DFT results

crystal  space group  method  mean Bader basin volume (Co) [Å³]  mean Bader basin volume (C) [Å³]  mean Bader basin volume (O) [Å³]  mean Bader basin volume (N) [Å³]  mean Bader basin volume (H) [Å³]  mean Bader basin volume (S) [Å³]
C12H14CoN4O6S2  P21/c, no. 14  r²SCAN+rVV10  8.9  10.8  15.8  14.3  4.4  33.1